First-principles data

Compound, Symmetry, Theory, Result, measured
GaVC2, "P3m1, No. 156", PET-OMAD-S (machine-learned potential), polycrystalline shear modulus in the Voigt-Reuss-Hill approximation 45.69 GPa; Hill-averaged Young's modulus 123.9 GPa; elastic tensor component C11 284.8 GPa; elastic tensor component C12 190.2 GPa; elastic tensor component C13 73.83 GPa; elastic tensor component C33 161.4 GPa, -
Ti2CoAuGe2, "Pmn2_1, No. 31", MACE-MPA-0 (machine-learned potential), polycrystalline shear modulus in the Voigt-Reuss-Hill approximation 62.15 GPa; Hill-averaged Young's modulus 165.1 GPa; isotropic Poisson ratio (VRH) 0.328; polycrystalline longitudinal sound velocity 5.213 km s⁻¹; aggregate shear-wave velocity V_S 2.635 km s⁻¹; θ_D from the mean sound velocity 353.8 K, -
Al2SnO5, "Cmcm, No. 63", rigid-ion Morse (force field), polycrystalline shear modulus in the Voigt-Reuss-Hill approximation 84.69 GPa; Hill-averaged Young's modulus 221.2 GPa; ω_max(Γ) of the simulation cell 930.0 1/cm; isotropic Poisson ratio (VRH) 0.306; polycrystalline longitudinal sound velocity 7.895 km s⁻¹; aggregate shear-wave velocity V_S 4.175 km s⁻¹, -
In4Se3S, "Pm-3m, No. 221", PET-MAD-S 1.6 (machine-learned potential), polycrystalline shear modulus in the Voigt-Reuss-Hill approximation 22.54 GPa; Hill-averaged Young's modulus 59.36 GPa; ω_max(Γ) of the simulation cell 148.5 1/cm; mixing enthalpy with respect to Fm-3m InSe and Fm-3m InS 7.740 meV per atom; isotropic Poisson ratio (VRH) 0.317; polycrystalline longitudinal sound velocity 3.698 km s⁻¹, -
Sb4Se3S3, "Pmn2_1, No. 31", SevenNet-0+D3(BJ) (machine-learned potential), polycrystalline shear modulus in the Voigt-Reuss-Hill approximation 12.48 GPa; Hill-averaged Young's modulus 32.17 GPa; ω_max(Γ) of the simulation cell 270.7 1/cm; mixing enthalpy with respect to Pnma Sb2Se3 and Pnma Sb2S3 11.46 meV per atom; isotropic Poisson ratio (VRH) 0.289, -
Bi2Sb2Se3Te3, Cm, PET-MAD-S 1.6 (machine-learned potential), polycrystalline shear modulus in the Voigt-Reuss-Hill approximation 11.40 GPa; Hill-averaged Young's modulus 28.27 GPa, -
Cs2Li2BrCl3, P-4m2, revPBE+D3(BJ), polycrystalline shear modulus in the Voigt-Reuss-Hill approximation 7.65 GPa; Hill-averaged Young's modulus 19.91 GPa; ω_max(Γ) of the simulation cell 390.9 1/cm; isotropic Poisson ratio (VRH) 0.302, -
TaNbN2, "Pmm2, No. 25", PET-OMat-S (machine-learned potential), polycrystalline shear modulus in the Voigt-Reuss-Hill approximation 216.4 GPa; Hill-averaged Young's modulus 532.6 GPa; isotropic Poisson ratio (VRH) 0.231; polycrystalline longitudinal sound velocity 7.377 km s⁻¹; aggregate shear-wave velocity V_S 4.365 km s⁻¹; θ_D from the mean sound velocity 646.6 K, -
NiCdSb4, "P2_1/c, No. 14", PET-OMat-S (machine-learned potential), polycrystalline shear modulus in the Voigt-Reuss-Hill approximation 17.22 GPa; Hill-averaged Young's modulus 47.41 GPa, -
TiMo2WGe8, Pm, PET-MAD-S 1.6 (machine-learned potential), polycrystalline shear modulus in the Voigt-Reuss-Hill approximation 102.2 GPa; Hill-averaged Young's modulus 248.2 GPa; ω_max(Γ) of the simulation cell 325.8 1/cm; mixing enthalpy with respect to Pm TiMo3Ge8 and Pm TiW3Ge8 2.702 meV per atom; isotropic Poisson ratio (VRH) 0.215; polycrystalline longitudinal sound velocity 5.653 km s⁻¹, -
RbLaCl4, "R-3m, No. 166", PBE, polycrystalline shear modulus in the Voigt-Reuss-Hill approximation 9.66 GPa; Hill-averaged Young's modulus 25.19 GPa; elastic tensor component C11 37.47 GPa; elastic tensor component C12 20.04 GPa; elastic tensor component C13 13.91 GPa, -
Hg2SSe, "P3m1, No. 156", Stillinger-Weber (force field), polycrystalline shear modulus in the Voigt-Reuss-Hill approximation 21.30 GPa; Hill-averaged Young's modulus 57.09 GPa; elastic tensor component C11 89.76 GPa; elastic tensor component C12 46.86 GPa; elastic tensor component C13 42.13 GPa; elastic tensor component C33 93.58 GPa, -
Si3GeS4Se4, P1, PET-OMAD-S+D3(BJ) (machine-learned potential), polycrystalline shear modulus in the Voigt-Reuss-Hill approximation 18.18 GPa; Hill-averaged Young's modulus 44.47 GPa; ω_max(Γ) of the simulation cell 524.4 1/cm; mixing enthalpy with respect to Pc GeSSe and Pc SiSSe 5.699 meV per atom; isotropic Poisson ratio (VRH) 0.223; polycrystalline longitudinal sound velocity 3.681 km s⁻¹, -
MnSTe, "Pca2_1, No. 29", MACE-MPA-0 (machine-learned potential), polycrystalline shear modulus in the Voigt-Reuss-Hill approximation 28.29 GPa; Hill-averaged Young's modulus 66.32 GPa; isotropic Poisson ratio (VRH) 0.172; polycrystalline longitudinal sound velocity 3.508 km s⁻¹; aggregate shear-wave velocity V_S 2.207 km s⁻¹; θ_D from the mean sound velocity 264.5 K, -
Ge2SeTe, "Cm, No. 8", PET-OMat-S (machine-learned potential), polycrystalline shear modulus in the Voigt-Reuss-Hill approximation 20.44 GPa; Hill-averaged Young's modulus 50.85 GPa; isotropic Poisson ratio (VRH) 0.244; polycrystalline longitudinal sound velocity 3.290 km s⁻¹; aggregate shear-wave velocity V_S 1.914 km s⁻¹; θ_D from the mean sound velocity 212.9 K, -
galena (PbS), -, WC, polycrystalline shear modulus in the Voigt-Reuss-Hill approximation 32.07 GPa; Hill-averaged Young's modulus 81.53 GPa; elastic tensor component C11 147.6 GPa; elastic tensor component C12 15.23 GPa; elastic tensor component C44 18.83 GPa; isotropic Poisson ratio (VRH) 0.271, "shear modulus 32.6 GPa (galena, 293 K), Young's modulus 70.2 GPa (rock salt, ultrasonic sound velocity), C11 127 GPa (rock salt, 300 K), C12 28.9 GPa (galena, 298 K), C44 25 GPa (galena, single crystal, 298 K), Poisson's ratio 0.27 (polycrystal)"
ScInGa2Al4P8, "Pm, No. 6", GFN1-xTB (tight binding), polycrystalline shear modulus in the Voigt-Reuss-Hill approximation 26.52 GPa; Hill-averaged Young's modulus 70.47 GPa; ω_max(Γ) of the simulation cell 449.3 1/cm; mixing enthalpy with respect to Pm InGaAl2P4 and Pm ScGaAl2P4 -22.46 meV per atom; isotropic Poisson ratio (VRH) 0.329; polycrystalline longitudinal sound velocity 5.803 km s⁻¹, -
IrCo2, "P-3m1, No. 164", MACE-MPA-0 (machine-learned potential), polycrystalline shear modulus in the Voigt-Reuss-Hill approximation 137.0 GPa; Hill-averaged Young's modulus 349.2 GPa; elastic tensor component C11 492.5 GPa; elastic tensor component C12 178.5 GPa; elastic tensor component C13 135.7 GPa; elastic tensor component C33 444.9 GPa, -
HfSnS4, "P2_1, No. 4", PET-OMAD-S (machine-learned potential), polycrystalline shear modulus in the Voigt-Reuss-Hill approximation 31.90 GPa; Hill-averaged Young's modulus 84.29 GPa; isotropic Poisson ratio (VRH) 0.321; polycrystalline longitudinal sound velocity 4.661 km s⁻¹; aggregate shear-wave velocity V_S 2.393 km s⁻¹; θ_D from the mean sound velocity 288.6 K, -
FePd, "R-3m, No. 166", MEAM (force field), polycrystalline shear modulus in the Voigt-Reuss-Hill approximation 47.56 GPa; Hill-averaged Young's modulus 130.5 GPa; elastic tensor component C11 292.8 GPa; elastic tensor component C12 161.7 GPa; elastic tensor component C13 114.6 GPa; elastic tensor component C33 203.1 GPa, -
Zn4SnSiO8, F-43m, PBEsol, polycrystalline shear modulus in the Voigt-Reuss-Hill approximation 47.31 GPa; Hill-averaged Young's modulus 130.2 GPa; elastic tensor component C11 215.0 GPa; elastic tensor component C12 155.9 GPa; elastic tensor component C44 64.89 GPa; ω_max(Γ) of the simulation cell 748.8 1/cm, -
CdHg3Se4, P-43m, Stillinger-Weber (force field), polycrystalline shear modulus in the Voigt-Reuss-Hill approximation 21.59 GPa; Hill-averaged Young's modulus 56.91 GPa; elastic tensor component C11 74.24 GPa; elastic tensor component C12 41.00 GPa; elastic tensor component C44 25.72 GPa; isotropic Poisson ratio (VRH) 0.318, -
Bi2SnGeO7, "Imma, No. 74", SevenNet-l3i5+D3(BJ) (machine-learned potential), polycrystalline shear modulus in the Voigt-Reuss-Hill approximation 69.02 GPa; Hill-averaged Young's modulus 183.6 GPa; ω_max(Γ) of the simulation cell 693.7 1/cm; isotropic Poisson ratio (VRH) 0.330; polycrystalline longitudinal sound velocity 5.701 km s⁻¹; aggregate shear-wave velocity V_S 2.869 km s⁻¹, -
Hg7Se2Te5, "Cm, No. 8", Stillinger-Weber (force field), polycrystalline shear modulus in the Voigt-Reuss-Hill approximation 15.37 GPa; Hill-averaged Young's modulus 41.36 GPa; ω_max(Γ) of the simulation cell 204.0 1/cm; isotropic Poisson ratio (VRH) 0.346; polycrystalline longitudinal sound velocity 2.828 km s⁻¹; aggregate shear-wave velocity V_S 1.373 km s⁻¹, -
La3LuN4, Pm-3m, PET-OMat-S+D3(BJ) (machine-learned potential), polycrystalline shear modulus in the Voigt-Reuss-Hill approximation 79.38 GPa; Hill-averaged Young's modulus 199.1 GPa; ω_max(Γ) of the simulation cell 304.2 1/cm; isotropic Poisson ratio (VRH) 0.254; polycrystalline longitudinal sound velocity 5.530 km s⁻¹; aggregate shear-wave velocity V_S 3.176 km s⁻¹, -
Hg3Sb2S2Cl8, "C2/m, No. 12", rVV10, polycrystalline shear modulus in the Voigt-Reuss-Hill approximation 10.12 GPa; Hill-averaged Young's modulus 27.05 GPa; ω_max(Γ) of the simulation cell 318.7 1/cm; isotropic Poisson ratio (VRH) 0.337; polycrystalline longitudinal sound velocity 2.905 km s⁻¹; aggregate shear-wave velocity V_S 1.440 km s⁻¹, -
KRb3NiHgO4, "Amm2, No. 38", PBE, polycrystalline shear modulus in the Voigt-Reuss-Hill approximation 12.13 GPa; Hill-averaged Young's modulus 31.20 GPa; ω_max(Γ) of the simulation cell 807.3 1/cm; maximum local spin moment 1.178 μB; mixing enthalpy with respect to Amm2 KRb3Ni2O4 and Amm2 KRb3Hg2O4 -2.863 meV per atom, -
ZnCd3S3Se, "Amm2, No. 38", Stillinger-Weber (force field), polycrystalline shear modulus in the Voigt-Reuss-Hill approximation 39.37 GPa; Hill-averaged Young's modulus 98.23 GPa; ω_max(Γ) of the simulation cell 416.9 1/cm; mixing enthalpy with respect to Amm2 Zn4S3Se and Amm2 Cd4S3Se 11.69 meV per atom; isotropic Poisson ratio (VRH) 0.248; polycrystalline longitudinal sound velocity 4.876 km s⁻¹, -
CuAu-ordered Ga2AsP, "P-4m2, No. 115", revPBE, polycrystalline shear modulus in the Voigt-Reuss-Hill approximation 43.50 GPa; Hill-averaged Young's modulus 107.2 GPa; isotropic Poisson ratio (VRH) 0.232; polycrystalline longitudinal sound velocity 5.307 km s⁻¹; aggregate shear-wave velocity V_S 3.135 km s⁻¹; θ_D from the mean sound velocity 363.6 K, -
RbKW2O6, "Fm-3m, No. 225", PET-OMAD-S (machine-learned potential), polycrystalline shear modulus in the Voigt-Reuss-Hill approximation 123.5 GPa; Hill-averaged Young's modulus 309.1 GPa; ω_max(Γ) of the simulation cell 821.6 1/cm; isotropic Poisson ratio (VRH) 0.251; polycrystalline longitudinal sound velocity 6.825 km s⁻¹; aggregate shear-wave velocity V_S 3.934 km s⁻¹, -
WC-type TaC, P-6m2, PET-OMAD-S (machine-learned potential), polycrystalline shear modulus in the Voigt-Reuss-Hill approximation 128.9 GPa; Hill-averaged Young's modulus 333.8 GPa; elastic tensor component C11 433.0 GPa; elastic tensor component C12 150.0 GPa; elastic tensor component C13 171.9 GPa; elastic tensor component C33 617.9 GPa, "TaC (B1, Fm-3m): shear modulus 220 GPa (300 K); TaC (Fm-3m): Young's modulus 560 GPa"
Cd6S3TeSe2, "P31m, No. 157", PET-OMat-S (machine-learned potential), polycrystalline shear modulus in the Voigt-Reuss-Hill approximation 15.15 GPa; Hill-averaged Young's modulus 40.94 GPa; ω_max(Γ) of the simulation cell 246.6 1/cm; mixing enthalpy with respect to P3m1 Cd2SSe and P3m1 Cd2STe -0.408 meV per atom; isotropic Poisson ratio (VRH) 0.352; polycrystalline longitudinal sound velocity 3.622 km s⁻¹, -